Calculated properties

According to HSE06 hybrid DFT, a Si–Si defect pair (Si_Hf–Si_Hf) in HfO2 (No. 29) (charge +1, spin 1/2, about C1 symmetry, nucleus: O with 1 Si at 1.81 Å and 2 Hf at 2.32 to 2.65 Å, with the most spin) (remark: a lower, rearranged state exists; the electron may be partly the host's own) has a principal ¹⁷O hyperfine value (smallest in size) of 63.9 MHz, a principal ¹⁷O hyperfine value (middle in size) of 64.0 MHz, a principal ¹⁷O hyperfine value (largest in size) of -280 MHz and a core-polarization part of the isotropic ¹⁷O hyperfine coupling of 98.9 MHz. According to HSE06 hybrid DFT, a N–Al defect pair (N_O–Al_Zr) in monoclinic ZrO2 (No. 14) (charge -1, spin 1/2, on the O site with 3 Zr at a mean 2.09 Å, about C1 symmetry, nucleus: O with 1 Al at 1.86 Å and 2 Zr at 2.02 to 2.14 Å, 2.76 Å from the atom with the most spin) (remark: this charge is never the stable one) has a principal ¹⁷O hyperfine value (smallest in size) of -3.18 MHz, a principal ¹⁷O hyperfine value (middle in size) of -3.23 MHz, a principal ¹⁷O hyperfine value (largest in size) of -11.0 MHz and a core-polarization part of the isotropic ¹⁷O hyperfine coupling of 1.84 MHz. At the HSE06 hybrid DFT level, a Pt atom occupying an Al lattice site in alpha-Al2O3 (No. 167) (charge -1, spin 1, about C3 symmetry, nucleus: O with 4 Al at 1.81 to 2.01 Å, 4.23 Å from the atom with the most spin, mean of 3 alike) shows a principal ¹⁷O hyperfine value (smallest in size) of -1.92 MHz, a principal ¹⁷O hyperfine value (middle in size) of -2.01 MHz, a principal ¹⁷O hyperfine value (largest in size) of -3.30 MHz and a core-polarization part of the isotropic ¹⁷O hyperfine coupling of 0.25 MHz.